Calculated properties

r²SCAN ΔSCF on r²SCAN+rVV10 geometries gives a surface Hf atom (bonded to 6 O and H; 1.2 Å below the adsorbate-free surface's top heavy atom) beside intact adsorbed trisilylamine on HfO2(001) (monoclinic, clean surface) (coverage 0.95 per nm²) (remark: its lab check passed, but had no case like this; the surface is metastable, as it has a lower form; its calibration, in a metal, may not carry over; at best metastable, as a reacted form is lower; a bond of the surface opens; less sure for a transition metal in a compound) an E_B(Hf 4f7/2) (adsorbate-free surface E_vac = 0, calibrated to one experimental line) of 22.18 eV.